First-principles data

Compound & Space group & Theory & Remark & Formation energy from the elements [eV/atom] \\
\hline
Zr2Ta3Ge4 & P21/c & DFT (r2SCAN) & - & -0.68 \\
cubic rhodium indium selenide (Rh$_4$InSe$_8$) & No. 216 & BEEF-vdW & doubtful: it includes the strain energy of another functional's geometry & -0.38 \\